LaScZn2In2 (P3m1); r2SCAN; Bader volume averaged over La sites: 24.5 Å3; Bader volume averaged over Sc sites: 13.3 Å3; Bader volume averaged over Zn sites: 21.3 Å3; Bader volume averaged over In sites: 28.6 Å3
rocksalt ClK; r2SCAN+rVV10; theoretical energy gap: 5.8 eV [experiment: band gap 8.4 eV (rocksalt)]
CaP₂Rh₂ (I4/mmm, No. 139); r2SCAN; ρλ along the worst axis: 28.6 ×10⁻¹⁶ Ω m²
Ca₂Cu₅Ni₅ (Pmmm, No. 47); r2SCAN (remark: metallic, and in good metals electrons carry most of the heat); K/μ: 2.03; longitudinal speed of sound: 5.47 km s⁻¹; shear wave velocity: 2.98 km s⁻¹; average sound velocity: 3.33 km s⁻¹; Debye characteristic temperature: 412 K; κ_min: 1.1 W m⁻¹ K⁻¹
BMoNdO₆ (P2₁/c, No. 14); r2SCAN; hole effective mass along b: 2.0 mₑ; valence-band hole effective mass at an angle of 10° to a: 8.7 mₑ; mh at 10° to the (001) plane normal: 23 mₑ
AsPZr (P4/nmm, No. 129); r2SCAN; occupation n_3p per P atom: 3.4; mean energy of the filled phosphorus 3p states measured from the Fermi level: -4.39 eV
BaSrTe₄ (P4/nbm, No. 125); r2SCAN+rVV10; K/μ: 1.72; longitudinal speed of sound: 3.35 km s⁻¹; shear wave velocity: 1.91 km s⁻¹; average sound velocity: 2.13 km s⁻¹; Debye characteristic temperature: 191 K; κ_min: 0.36 W m⁻¹ K⁻¹
Fr₂CrCl₅·4H₂O (C2/c, No. 15); r2SCAN+U; Bader volume averaged over Fr sites: 43.5 Å3; Bader volume averaged over Cr sites: 8.2 Å3; Bader volume averaged over O sites: 17.1 Å3; Bader volume averaged over H sites: 2.0 Å3; Bader volume averaged over Cl sites: 34.8 Å3
Ge₃HoNi (Cmmm, No. 65); r2SCAN; optical absorption per unit volume of a small spherical particle in water between 400 and 700 nm: 14 μm²/μm³; optical absorption per unit volume of a small spherical particle in water between 700 and 1350 nm: 4.3 μm²/μm³
PdSrZn (Pnma, No. 62); r2SCAN; ρλ along the worst axis: 21.5 ×10⁻¹⁶ Ω m²
C₂₉H₃₃BNO₂P (P1, No. 1); r2SCAN+rVV10; average Bader charge of C: 0.00 e; average Bader charge of H: 0.00 e; average Bader charge of B: 1.73 e; average Bader charge of P: 1.89 e; average Bader charge of O: -1.16 e; average Bader charge of N: -1.56 e
Lu3AgO6 (P-1); r2SCAN shifted to the HSE06 gap; long-wavelength limit of the optical refractive index n∞: 2.30; electronic contribution to the dielectric constant: 5.31; n(589 nm): 2.52; long-wavelength birefringence: 0.497; birefringence value (Δn) at λ = 589 nm: 0.710; direct optical absorption onset E_onset at 1 μm⁻¹: 2.53 eV